DFT results

The (010) surface of Ag3O4 (P21/c) (13.8 Å film) was studied in DFT-PBEsol, where its work function equals 6.14 eV.

A free-standing 2D crystal of ordered HfSe1.2Te0.8 (Cm) (2L) was studied in rVV10, where its work function equals 5.00 eV.

Within BEEF-vdW, the (11-20) surface of Co4NiPd (P-6m2) (3.8-Å-thick slab) is found to have a work function of 4.75 eV.

Within mBEEF, the (10-10) surface of AgAlLa4Zn2 (R-3m) (4.6-Å-thick slab) is found to have a work function of 2.80 eV.

The (010) surface of MoTa2W4 (Cm) (4.5-Å-thick slab) was studied in DFT-HSE06, where its work function equals 4.68 eV.

Within DFT-HSE06, the (10-10) surface of CoFeSi (P-62m) (10.1-Å-thick slab) (remark: doubtful: the run may have ended in a false, metastable or unconverged electronic or spin state) is found to have a work function of 4.32 eV.

P at the S position (next to 2 Nb and 1 W) in a sheet of NbS6SnW (1-in-30 replacement) was studied in DFT-HSE06, where its work function equals 5.91 eV.

The (110) surface of Y2ZnIn (P4/mmm) (12.7 Å film) was studied in DFT-r2SCAN, where its work function equals 3.72 eV.

Within DFT-PBEsol, the (010) surface of GeSnTe3 (Ima2) (6.3-Å-thick slab) is found to have a work function of 4.90 eV.

Within DFT (LDA), the (100) surface of AsPt3Y (I4mm) (4.0-Å-thick slab) is found to have a work function of 4.04 eV.

The (0001) surface of Au2PdZn2 (R-3m) (9.5-Å-thick slab) was studied in MS0 (remark: doubtful), where its work function equals 4.61 eV.

The (110) surface of Ag3Cu2 (I4/mmm) (5.9-Å-thick slab) was studied in DFT-r2SCAN, where its work function equals 4.35 eV.

The (10-10) surface of In3Ir2Mg3Pt (P-62m) (13.2-Å-thick slab) was studied in DFT-HSE06, where its work function equals 4.10 eV.

The (10-10) surface of Be2Ru (P63/mmc) (7.5-Å-thick slab) was studied in DFT-PBEsol, where its work function equals 4.72 eV.

The (001) surface of CoMo5Ta6 (Immm) (6.7-Å-thick slab) was studied in DFT-HSE06, where its work function equals 4.92 eV.

The (100) surface of CuIn4Pd (I422) (6.6-Å-thick slab) was studied in DFT-r2SCAN, where its work function equals 4.20 eV.

Within DFT-PBEsol, the (110) surface of CrFe2V (F-43m) (8.0-Å-thick slab) is found to have a work function of 4.92 eV.

The (110) surface of C2N2Nb3Zr (P4/mmm) (8.9-Å-thick slab) was studied in DFT-r2SCAN, where its work function equals 3.04 eV.

The (110) surface of TaAu2Cu (P4/mmm) (8.2 Å film) was studied in DFT-PBEsol, where its work function equals 4.75 eV.

The neutral vanadium vacancy in a sheet of Se6TiV2 (supercell size: 27 atoms) was studied in WC, where its work function equals 5.56 eV.

Within DFT-PBEsol, the (001) surface of In2PdSc (Cmcm) (7.3-Å-thick slab) (remark: doubtful: the differences between the cells may be largely numerical noise or rounding) is found to have a work function of 4.03 eV.

Within DFT-HSE06, the (11-20) surface of BMg (R-3m) (7.8-Å-thick slab) is found to have a work function of 3.98 eV.

Within r2SCAN+D3(BJ), a free-standing 2D crystal of Hf2Te6V (C2/m) (layer count 1) is found to have a work function of 5.31 eV.

The (0001) surface of InPt3 (P63/mmc) (9.2-Å-thick slab) was studied in OFR2, where its work function equals 5.08 eV.